{"compound": "InMnO3", "space_group": "P63/mmc", "method": "DFT-PBEsol", "remark": "not the ground state", "E_form [eV atom⁻¹]": -1.62}